First-principles data

C at the Σ13 (431)[-111] symmetric tilt grain boundary in fcc Cu, interstitial, 3.07 solute atoms per nm² by r²SCAN + Landauer transport (remark: this method missed its lab check on pure metals' clean boundaries; the solute changed the boundary's structure; may not be converged) => ΔγGB (specific resistance change from the clean GB) 0.39 fΩ m², AR 0.532 fΩ m², mean reflection coefficient for electrons 38.1 %, Landauer G/A 0.7158 ×10¹⁵ S/m²
F transfer from adsorbed SiClF2 to the Ni/Si-terminated NiSi(010) surface (unit cell with b < a < c) to give SiClF* and F* by rev-vdW-DF2 (remark: this method missed its lab check) => forward activation barrier from the adsorbed reactant 0.39 eV
InGaZnO4 (amorphous, low density, 4.75 g/cm³), Ga atom (bonded to 4 O; 2.45 Å from the defect) at an O vacancy holding two H (charge +2; as one H on metal and a hydroxyl; the missing O was bonded to 2 In and 1 Ga; nearest metals Ga at 1.7 Å, In at 2.0 Å, In at 2.4 Å, Ga at 3.3 Å and Zn at 3.8 Å) by DFT (r2SCAN) (remark: such values missed their lab check; a learned potential made the glass) => ⁷¹Ga quadrupole coupling constant (C_Q) 14.3 MHz, asymmetry ηQ of the quadrupole coupling tensor 0.42
hydrogen-terminated Si(001)-2×1 surface, reaction GeH3SiH3(g) + H* → SiH3* + GeH4(g) (exchange with a surface group; the two bonds swap partners) at a surface Ge atom next to Ge, calculated in a cell of 2.36 square nanometers by r²SCAN+rVV10 (remark: its k-points omit Γ, so the gap may be too wide) => lowest unoccupied eigenvalue of the final-state slab (E_vac = 0, any gas-phase product removed) -3.38 eV
the reaction Ti(NH)F3* → Ti(NH)F2* + F* on N/Ti-terminated TiN(100) by RPBE//rev-vdW-DF2 (remark: this method puts whole depositions too far uphill) => reaction energy for separately adsorbed reactants and products 0.44 eV
rutile-phase TiO2 containing 2 Mg and 4 Ta in place of Ti atoms per 12 formula units, lowest arrangement found, stress-free, space group Cmmm by DFT-PBEsol (remark: not checked against measurements) => minimum Γ-point optical phonon wavenumber (36-atom cell, without LO/TO splitting) 20 cm⁻¹, maximum zone-center optical frequency ω_max for the 36-atom cell excluding LO-TO splitting 857 cm⁻¹
reaction Al(dmap)Cl2* → AlCl2* + dmap* on Al-terminated θ-CuAl2(001), dmap: 1-dimethylamino-2-propoxide by harmonic transition-state theory on rev-vdW-DF2 (remark: this method missed its lab check on barriers) => log₁₀ of the forward rate constant kf (s⁻¹) at 200 °C -3.9, log₁₀ of the forward rate constant kf (s⁻¹) at 300 °C -0.8, log₁₀ of the forward rate constant kf (s⁻¹) at 400 °C 1.4, lg(k_rev/s⁻¹) at 300 °C, site-normalised, unit coverages 1.3, log₁₀ of the surface reaction probability per collision from the gas phase at 300 °C -3.1
(0001) surface of AlN with 3/4 of the first-layer aluminum atoms bonded to OH and 1/4 to H2O, etch step *Al + *OH + HBr(g) → *Al-Br + H2O(g) (HBr turning OH into H2O), computational cell spanning 1.00 nm² in the surface plane by transition-state theory on rev-vdW-DF2//r²SCAN+rVV10 (remark: not checked against measurements; a higher saddle may lie on the way; other bonds change too; the polar slab has an unscreened field; the products lie above the transition state; the saddle covers only a later part of the step; the saddle may be that of another motion; the surface is metastable, as it has a lower form) => log₁₀[r(1 Torr, 250 °C)/s⁻¹] for reaction from the gas phase (r per free site) 4.4, log₁₀[r(1 Torr, 600 °C)/s⁻¹] for reaction from the gas phase (r per free site) 3.1, log₁₀ k at 25 °C (barrier crossing from the start of the path, k in s⁻¹) 6.2, log₁₀ k at 250 °C (barrier crossing from the start of the path, k in s⁻¹) 8.8, log₁₀ k at 600 °C (barrier crossing from the start of the path, k in s⁻¹) 10.1
tetragonal (P42/nmc) phase of HfO2 doped with Zn on 9.38% of cation sites, with 4.69% of the O sites vacant for charge compensation, fully relaxed Hf29Zn3O61 supercell, one special quasi-random structure by r²SCAN+rVV10 (remark: not checked against measurements; the tetragonal cell is distorted, and is tetragonal only on average) => orientationally averaged ε∞ 4.64
single gas-phase pair of neutral C and Se atoms, lowest-lying state found, unrestricted orbitals by scalar-relativistic r²SCAN => net number of unpaired electrons at 0.4 Å 2, net number of unpaired electrons at 0.45 Å 2, net number of unpaired electrons at 0.5 Å 2, net number of unpaired electrons at 0.6 Å 2, net number of unpaired electrons at 0.7 Å 2, net number of unpaired electrons at 0.8 Å 0.00
CHCHC adsorbed on Si-terminated NiSi2(111) by r²SCAN+rVV10//rev-vdW-DF2 (remark: the same calculation in rev-vdW-DF2 missed its lab check) => formation energy ΔEf with respect to gaseous CH4 and H2 4.54 eV
neutral Si–N hydrolysis of Si(OH)3-NH2 (Si3N4 cluster model) in water, associative reaction in pure water with 6 more waters included explicitly by ωB97M-V/C-PCM//B3LYP-D4 (remark: this method missed its lab check) => G_rel of the reactant complex (RC) at 25 °C, with the infinitely separated reactants set to zero 12.9 kJ mol⁻¹, G_rel of the 1st TS (forming Si–O bond, 25 °C, zero at separated reactants) 42.4 kJ mol⁻¹, ΔG of the first intermediate (adduct) vs. separated reactants at 25 °C 40.3 kJ mol⁻¹, ΔG of the second intermediate vs. separated reactants (adduct, 25 °C) 52.2 kJ mol⁻¹, G(INT3, adduct) − G(separated reactants) at 25 °C -6.9 kJ mol⁻¹, ΔG_TS4 relative to the sum of the isolated reactants (Si-N scission, T = 25 °C) 0.9 kJ mol⁻¹
amorphous SiO2 with 4.1 OH per nm², surface O atom (bonded to H and Si, and to Ti of the adsorbate; donating an H bond to O; 0.6 Å below the adsorbate-free surface's top heavy atom) beside intact adsorbed TiF4, coverage 0.69 per nm² by PBEsol ΔSCF on r²SCAN+rVV10 geometries (remark: its lab check passed, but had no case like this; one small patch, and a learned potential made the glass; the surface is metastable, as it has a lower form) => O 1s binding energy (referenced to the vacuum level of the adsorbate-free surface, calibrated to one measured line) 538.47 eV, O 1s binding energy shift relative to the substrate peak 0.31 eV
Se_W in freestanding 1L WSe2 (2H phase, biaxial strain ε = +4%) by hybrid DFT (HSE06) => equilibrium charge state at midgap 0.00 e, stable charge state, max. 1 e, most negative stable charge state -1 e
monoclinic hafnia, F–F complex (F_i–F_O), charge -1, spin 1/2, on the O site with 3 Hf at a mean 2.08 Å, about C1 symmetry, nucleus: Hf with 6 O at 2.12 to 2.23 Å and 2 F at 2.30 to 2.65 Å, with the most spin by r²SCAN on HSE06 geometries (remark: hardly checked against measurements for such a metal; the orbital term is left out, and may be large; the isotropic part lacks core polarization) => isotropic component of the ¹⁷⁷Hf hyperfine tensor -18.4 MHz, ¹⁷⁷Hf anisotropic hyperfine parameter b (A∥ = a + 2b) 5.03 MHz
clean W(110) surface, reaction MoF6 → MoF5* + F* at a full inhibitor layer of aniline (bound by aniline → C6H6N* + ½ H2; 2.0 per nm²), cell footprint 1.48 nm² by r²SCAN+rVV10 (remark: not checked against measurements; other bonds change too) => final-state energy with products adsorbed, relative to reactants at infinite separation -5.24 eV
cyclo[C(CH2CH2)CHCHCHCHCH] adsorbed on Ru(10-15) by RPBE//rev-vdW-DF2 (remark: the same calculation in rev-vdW-DF2 missed its lab check) => formation energy ΔEf with respect to gaseous CH4 and H2 7.96 eV
reaction [Ge(OH)6]²⁻ + C2H5NO2 ⇌ [Ge(C2H4NO2)(OH)5]²⁻ + H2O in aqueous solution, ligand, in any protonation state: glycinate by PBE0-D3(BJ)/SMD//B3LYP-D4 with no outer waters (remark: not checked against measurements, and ωB97M-V/SMD's mean absolute error on binding constants is 8.1 log units) => log K value for the reaction at 25 °C 5.3
gas-phase dissociation CuCp(N2) → CuCp + N2 by r²SCAN-D4//ωB97X-D3(BJ) (remark: not checked against measurements) => BDE(0 K) 1.61 eV
Pt(110) slab, initially bare, with Cl surface coverage of 4.6 atoms per square nanometre, removal of one surface atom as PtCl2(g), simulation cell with a 0.87 nm² cross-section parallel to the surface by r²SCAN+rVV10 (remark: not checked against measurements; an upper bound; its electronic state is in doubt; r2SCAN+rVV10's magnetism here may be an artefact) => energy of removal at the most favourable site found, using surface ligands where any are needed 5.31 eV
N at the Σ9 (221)[1-10] symmetric tilt grain boundary in fcc Ir, interstitial occupancy, solute areal density of 1.13×10¹⁴ cm⁻² by r²SCAN + Landauer transport (remark: this method missed its lab check on pure metals' clean boundaries; may not be converged) => ΔγGB (specific resistance change from the clean GB) 0.034 fΩ m², AR 0.668 fΩ m², mean reflection coefficient for electrons 56.7 %, Landauer G/A 0.8485 ×10¹⁵ S/m²
hydroxylated monoclinic ZrO2(-111), with 4.5 bridging OH per nm², reaction O-H* + Hf(NEtMe)4 → O-Hf(NEtMe)3* + HNEtMe (first ligand exchange), 1.33 nm² cell by transition-state theory on rev-vdW-DF2//r²SCAN+rVV10 (remark: r2SCAN+rVV10 missed its lab check on barriers; crowded by its periodic images) => log10 k_ads→TS (k in s⁻¹) at 100 °C 11.1, log10 k_ads→TS (k in s⁻¹) at 200 °C 11.5, log10 k_ads→TS (k in s⁻¹) at 300 °C 11.7, log10 k_ads→TS (k in s⁻¹) at 400 °C 11.9
rutile TiO2, (001) film at -0.5% biaxial strain, space group P42/mnm, the ideal rutile cell's axes a ≤ b by DFT-PBEsol (remark: the same calculation in PBEsol on the r2SCAN+rVV10 structure missed its lab check; its symmetry isn't settled) => electronic contribution to the permittivity along a 7.40, b-axis optical permittivity 7.40, c-axis electronic dielectric constant 8.82
product-side complex along the gas-phase abstraction path from PtF6 + SiH3 to PtF5 + SiH3F, multiplicity = 2 by r²SCAN-D4//ωB97X-D3(BJ) (remark: not checked against measurements; strong spin-orbit coupling is left out) => relative enthalpy at 298 K (vs. separated reactants) -454.8 kJ mol⁻¹
amorphous Al2O3 with 7.2 F atoms/nm², F atom (bonded to Xe, and to Al of the surface) of intact adsorbed XeF2, surface coverage 0.90 nm⁻² by r²SCAN ΔSCF on r²SCAN+rVV10 geometries (remark: not checked against measurements; one small patch, and a learned potential made the glass; the surface is metastable, as it has a lower form; at best metastable, as a reacted form is lower) => F 1s binding-energy shift excluding final-state relaxation, relative to F bound to Xe in gaseous XeF2 2.17 eV
gas-phase reaction Hf(N(CH3)2)4 → HfH(N(CH3)2)3 + CH3NCH2 by ωB97M(2)//PBE0-D3(BJ) (remark: not checked against measurements) => molar enthalpy of reaction at 298 K 190.0 kJ mol⁻¹
Pca2_1 Hf0.5Zr0.5O2 (110) slab in vacuum (8 cation layers), c is the polar axis, cation planes alternate between Hf and Zr, 1×2 surface unit cell, nothing adsorbed by one-shot HSE06 on r²SCAN+rVV10 orbitals and geometries (remark: not checked against measurements; the k-mesh can miss a band edge) => IP (average of both sides) 6.59 eV, EA (average of both surfaces) 1.37 eV, calculated electronic band gap (counting any surface states) 5.22 eV
amorphous Si3N4 with 4.3 × 10¹⁴ F/cm² and 4.3 × 10¹⁴ NH/cm², reaction SiMe3(NMe2) → SiMe3* + NMe2* (opening one of the surface's Si-N bonds; SiMe3(NMe2) = (dimethylamino)trimethylsilane), cell footprint 1.16 nm² by rev-vdW-DF2//r²SCAN+rVV10 (remark: not checked against measurements; its edge-sharing tetrahedra may be unusually reactive; one patch of a glass that a learned potential made; the slab has a lower form) => final-state energy with products adsorbed, relative to reactants at infinite separation -0.70 eV
amorphous ternary oxide containing indium and gallium in a mole ratio of 1 to 2, O atom (bonded to 2 In and 2 Ga; 3.29 Å from the defect) at an O vacancy holding two H (charge +2; as one H on metal and a hydroxyl; the missing O was bonded to 1 In and 2 Ga; nearest metals Ga at 1.8 Å, In at 2.1 Å, Ga at 2.2 Å, In at 3.3 Å and Ga at 3.6 Å) by LAK on r²SCAN geometries (remark: such values missed their lab check; a learned potential made the glass; the structure isn't a minimum in HSE06) => ¹⁷O quadrupole coupling constant (C_Q) -1.57 MHz
clean Mo(110) surface, reaction Mo(NtBu)2(NMe2)2 → Mo(NtBu)2(NMe2)* + NMe2* (Mo(NtBu)2(NMe2)2 = bis(tert-butylimido)bis(dimethylamido)molybdenum) at a full inhibitor layer of aniline (bound by aniline → C6H6N* + ½ H2; 2.6 per nm²), less one molecule per cell,, cell footprint 1.54 nm² by r²SCAN+rVV10 (remark: an unconfirmed saddle) => shorter reacting Mo-N distance at the transition state 2.30 angstrom, d_long(Mo-N) of the reacting pairs at the TS 2.50 angstrom, transition-state Mo–Mo separation at the reaction centre 3.30 angstrom
Mo-Al compound MoAl4 in Cm by r²SCAN+rVV10//rev-vdW-DF2 => enthalpy of formation at 298 K (harmonic approximation) -0.248 eV atom⁻¹
amorphous SiOCN with 11% H (modelled as Si40O40N18C10H14), reaction Si-C + H2 → Si-H + H-C of one molecule with one Si-C bond, at one 1.93 Å bond picked as typical, with the attacked Si bonded to 1 O, 1 N and 2 C, and the leaving C to 4 Si at angles of 102°, 107° and 113° to the bond by r²SCAN+rVV10 (remark: the glass is a bond-switching model) => zero-point energy correction to the pre-reaction complex energy (relative to the free gas and the empty glass) 0.23 eV, ZPE correction to ΔE_rxn (relative to the separated gas molecule and glass) 0.31 eV